aminated monoclinic HfO2(001), with 3.8 bridging NH2 and 3.8 bridging OH per nm², reaction MoO2Cl2 → MoO2Cl* + Cl*, 1.06 nm² cell, gas at 10 Pa; transition-state theory on optB88-vdW//r²SCAN+rVV10 (remark: r2SCAN+rVV10 missed its lab check on sticking probabilities; a lower path may exist; the product can fall back, so it assumes a further step that takes 1 s; the slab has a lower form); lg(r_net / s⁻¹) per site, competing pathways excluded, T = 150 °C: -5.9; lg(r_net / s⁻¹) per site, competing pathways excluded, T = 250 °C: -4.8; lg(r_net / s⁻¹) per site, competing pathways excluded, T = 350 °C: -5.1; lg(r_net / s⁻¹) per site, competing pathways excluded, T = 450 °C: -6.3